Formula	Case	Method	Remark	Stable charge state at the VBM of amorphous InGaZnO4 [e]	q(E_F = E_CBM), a-InGaZnO4 [e]
N substituting for O, with F added, near the a-SiO2/a-InGaZnO4 interface	3.0 Å into the a-InGaZnO4 from interface 1	HISS	one site in one model; shallow levels aren't counted; includes a wider rearrangement of the stack; its depth differs with its charge	6	-2